crystal; system; theory; remark; log10 of the net rate per site in s⁻¹, ignoring competing reactions (150 °C); log10 of the net rate per site in s⁻¹, ignoring competing reactions (250 °C); log10 of the net rate per site in s⁻¹, ignoring competing reactions (350 °C); log10 of the net rate per site in s⁻¹, ignoring competing reactions (450 °C)
a-Si₃N₄ with an areal density of 4.3 per nm² for NH₂ and 4.3 per nm² for NH; reaction N-H* + Ta(NtBu)(NMe2)3 → N-Ta(NtBu)(NMe2)2* + HNMe2 (Ta(NtBu)(NMe2)3 = (tert-butylimido)tris(dimethylamido)tantalum), 1.16 nm² cell, gas at 10 Pa; transition-state theory on ωB97M-V//r²SCAN+rVV10; "r2SCAN+rVV10 missed its lab check on sticking probabilities; crowded by its periodic images; its edge-sharing tetrahedra may be unusually reactive; one patch of a glass that a learned potential made; the slab has a lower form"; 3.5; 2.1; 1.1; 0.4